Computed values

Q: What does AM05 give for TaW in P-1, #2?
A: The N(E) within ~0.4 eV of E_F is 0.709 states/eV per atom.

Q: What does HSE give for Sn substituting for Ga (site 2 of 3) in La2CuGa4Al3 in C222 (1 in 12)?
A: The N(E) within ~0.4 eV of E_F is 0.266 states/eV per atom.

Task: estimate the r²SCAN+SOC result for neutral antisite W on the Mo sublattice (next to 1 Ge and 9 Si) in W₂Mo₂GeSi₇ in P4mm, #99 (48 atoms/cell).
Answer: N(E) within ~0.4 eV of E_F 0.115 states/eV per atom

Task: estimate the GGA-PBEsol result for Ti₂GaN MAX phase.
Answer: N(E) within ~0.4 eV of E_F 0.422 states/eV per atom

Q: What does HSE give for La₂Cu₃Si in P6₃/mmc, #194?
A: The N(E) within ~0.4 eV of E_F is 0.338 states/eV per atom.

Q: What does GGA-PBEsol give for TiCu₆Al in Pmm2, #25?
A: The N(E) within ~0.4 eV of E_F is 0.467 states/eV per atom.

Task: estimate the r²SCAN result for MnFe₂Co₄Pd₂ in P3m1, #156.
Answer: N(E) within ~0.4 eV of E_F 0.778 states/eV per atom, spin polarisation near the Fermi level -58.14 % and largest on-site spin moment 3.196 Bohr magnetons

Q: What does SG4 give for a Sb-for-Ru substitution in NbRu₂Al in Fm-3m, #225 (x_Sb = 6.25%)?
A: The N(E) within ~0.4 eV of E_F is 0.449 states/eV per atom.

Task: estimate the r²SCAN result for a Mg-for-Ga substitution in Mn₂CoGa in F-43m, #216 (1 in every 8 substituted) (remark: doubtful: the run may have ended in a false, metastable or unconverged electronic or spin state).
Answer: N(E) within ~0.4 eV of E_F 0.534 states/eV per atom, spin polarisation near the Fermi level -11.48 %, net μ_spin per cell 63.09 Bohr magnetons and largest on-site spin moment 3.665 Bohr magnetons

Task: estimate the r²SCAN+SOC result for Ti₂TaNbC₃ in R3m, #160.
Answer: N(E) within ~0.4 eV of E_F 0.539 states/eV per atom

Q: What does r²SCAN+D3(BJ) give for neutral antisite Zr on the Ge sublattice in Zr₂Cu₂GeSiSb₂ in P-4m2, #115 (32 atoms/cell)?
A: The N(E) within ~0.4 eV of E_F is 0.358 states/eV per atom.

Q: What does MS-PBEl give for a Lu-for-Zr substitution in ScZrF₆ in Fm-3m, #225 (1 in every 4 substituted)?
A: The N(E) within ~0.4 eV of E_F is 0.559 states/eV per atom.

Task: estimate the optPBE-vdW result for HfPd₆Al in P4/mmm, #123.
Answer: N(E) within ~0.4 eV of E_F 0.450 states/eV per atom

Q: What does GGA-PBEsol give for an Ag-for-Cu substitution in CaCu₂Si in P6₃/mmc, #194 (1 in every 16 substituted) (remark: doubtful)?
A: The N(E) within ~0.4 eV of E_F is 0.349 states/eV per atom.

Task: estimate the LDA result for neutral antisite Al on the Zn sublattice in Y₃Zn₂Al₇ in R-3m, #166 (48 atoms/cell) (remark: doubtful).
Answer: N(E) within ~0.4 eV of E_F 0.365 states/eV per atom

Task: estimate the r²SCAN+rVV10+SOC result for a neutral Ar interstitial in Sc8SnSb5 in I-4 (28-atom cell).
Answer: N(E) within ~0.4 eV of E_F 0.826 states/eV per atom

Task: estimate the HISS result for a neutral Mg-on-Sn antisite in MgAu2Sn in P4/mmm (32-atom cell).
Answer: N(E) within ~0.4 eV of E_F 0.267 states/eV per atom

Q: What does HSE give for a Ni-for-Ta substitution in WC-type tantalum nitride (1 in every 18 substituted)?
A: The N(E) within ~0.4 eV of E_F is 0.093 states/eV per atom.

Q: What does SOGGA11 give for a Hg-for-In substitution (site 1 of 2) in Zr₅AgIn₄ in P4/mmm, #123 (1 in every 16 substituted)?
A: The N(E) within ~0.4 eV of E_F is 0.688 states/eV per atom.

Q: What does r²SCAN give for a Sb-for-As substitution in HfTiAsP in P-3m1, #164 (1 in every 8 substituted)?
A: The N(E) within ~0.4 eV of E_F is 0.337 states/eV per atom.

Q: What does GGA-PBEsol give for a Ta-for-Ti substitution in TiPt₇ in C2/m, #12 (1 in every 4 substituted)?
A: The N(E) within ~0.4 eV of E_F is 0.822 states/eV per atom.

Task: estimate the OFR2 result for Sn substituting for Pt in PtTe in R-3m (12.5% Sn).
Answer: N(E) within ~0.4 eV of E_F 0.512 states/eV per atom

Q: What does GGA-PBEsol give for a Hf-for-W substitution in TiWCo₃Al₃ in P-4m2, #115 (1 in every 4 substituted)?
A: The N(E) within ~0.4 eV of E_F is 1.038 states/eV per atom, the net μ_spin per cell is 0.000 Bohr magnetons, the largest on-site spin moment is 0.000 Bohr magnetons and the spin polarisation near the Fermi level is 0.40 %.

Q: What does r²SCAN+SOC give for LaRhP in I41md?
A: The N(E) within ~0.4 eV of E_F is 0.545 states/eV per atom.